Calculated properties

We ran diffusion Monte Carlo on cohesion (with LDA's fixed nodes, against r2SCAN) on monoclinic Sb<sub>2</sub>O<sub>5</sub> (antimony pentoxide) (space group C2/c) and found that its diffusion Monte Carlo correction to the cohesive energy is 0.13 eV/atom.
We ran diffusion Monte Carlo on cohesion (with LDA's fixed nodes, against r2SCAN) on Al2SiO4F2 (space group Pnma) and found that its diffusion Monte Carlo correction to the cohesive energy is 0.00 eV/atom.
When trigonal Ba<sub>2</sub>(BO<sub>3</sub>)Br (space group P-3m1) is calculated with diffusion Monte Carlo on cohesion (with LDA's fixed nodes, against r2SCAN), the diffusion Monte Carlo correction to the cohesive energy is -0.03 eV/atom.
We ran diffusion Monte Carlo on cohesion (with LDA's fixed nodes, against r2SCAN) on orthorhombic BaMg<sub>2</sub>S<sub>3</sub> (barium magnesium sulfide) (space group Immm) and found that its diffusion Monte Carlo correction to the cohesive energy is -0.06 eV/atom.
When Rb2Ba2O3 (space group C2/m) is calculated with diffusion Monte Carlo on cohesion (with LDA's fixed nodes, against r2SCAN), the diffusion Monte Carlo correction to the cohesive energy is -0.13 eV/atom.
When monoclinic KBaBO<sub>3</sub> (space group C2/m) is calculated with diffusion Monte Carlo on cohesion (with LDA's fixed nodes, against r2SCAN+rVV10), the diffusion Monte Carlo correction to the cohesive energy is -0.18 eV/atom.
When monoclinic Rb<sub>3</sub>BS<sub>3</sub> (space group P2<sub>1</sub>/c) is calculated with diffusion Monte Carlo on cohesion (with LDA's fixed nodes, against r2SCAN), the diffusion Monte Carlo correction to the cohesive energy is 0.04 eV/atom.
When coesite (silica) (space group C2/c) is calculated with diffusion Monte Carlo on cohesion (with LDA's fixed nodes, against r2SCAN), the diffusion Monte Carlo correction to the cohesive energy is 0.04 eV/atom.
We ran diffusion Monte Carlo on cohesion (with LDA's fixed nodes, against r2SCAN+rVV10) on monoclinic SiTe<sub>2</sub> (silicon ditelluride) (space group P2<sub>1</sub>/c) and found that its diffusion Monte Carlo correction to the cohesive energy is -0.06 eV/atom.
When AsTeBr (space group C2/m) is calculated with diffusion Monte Carlo on cohesion (with LDA's fixed nodes, against r2SCAN+rVV10), the diffusion Monte Carlo correction to the cohesive energy is -0.16 eV/atom.
When triclinic Mg<sub>2</sub>B<sub>2</sub>O<sub>5</sub> (magnesium pyroborate) (space group P-1) is calculated with diffusion Monte Carlo on cohesion (with LDA's fixed nodes, against r2SCAN), the diffusion Monte Carlo correction to the cohesive energy is -0.03 eV/atom.
When beta-tellurium trioxide is calculated with diffusion Monte Carlo on cohesion (with LDA's fixed nodes, against r2SCAN), the diffusion Monte Carlo correction to the cohesive energy is -0.39 eV/atom.
When orthorhombic AlSiCN (space group Pmm2) is calculated with diffusion Monte Carlo on cohesion (with LDA's fixed nodes, against r2SCAN+rVV10), the diffusion Monte Carlo correction to the cohesive energy is -0.13 eV/atom.
We ran diffusion Monte Carlo on cohesion (with LDA's fixed nodes, against r2SCAN) on Sb2O3 (space group Fd-3m) and found that its diffusion Monte Carlo correction to the cohesive energy is -0.05 eV/atom.
We ran diffusion Monte Carlo on cohesion (with LDA's fixed nodes, against r2SCAN) on beta-BBO and found that its diffusion Monte Carlo correction to the cohesive energy is -0.07 eV/atom.
We ran diffusion Monte Carlo on cohesion (with LDA's fixed nodes, against r2SCAN+rVV10) on Sr(SCN)2 (space group C2/c) and found that its diffusion Monte Carlo correction to the cohesive energy is -0.13 eV/atom.